Formula	System	Functional	Remark	Bond dissociation energy at 0 K [eV]
CO$_2$ + H channel of gas-phase O$_2$CH dissociation	parent molecule: the neutral radical of the formato ligand	CCSD(T)//ωB97X-D3(BJ)	not checked against measurements	-0.63
gas-phase dissociation SiH(OEt)3 → SiH(OEt)2 + OEt	-	r²SCAN-D4//ωB97X-D3(BJ)	not checked against measurements; a structure keeps a stray imaginary mode	4.84